compound  symmetry  functional  result
Cs₂WO(O₂)F₄  P-1  r²SCAN+rVV10  self-trapped hole level depth 2.83 eV; hole self-trapping energy 1.34 eV
Mo₅Os₄Ir₁₅  P-6m2  r2SCAN  density ρ 19.92 g/cm3; energy relative to the most stable decomposition products 25 meV atom⁻¹; atomisation energy per atom 7.25 eV atom⁻¹; D(EF) 0.57 per eV per atom
Tl2CuVSe4  C2221  r²SCAN+rVV10  average volume per atom 26 Å^3/atom
CuVMo₃S₈  Pnma  r2SCAN  average volume per atom 18 Å^3/atom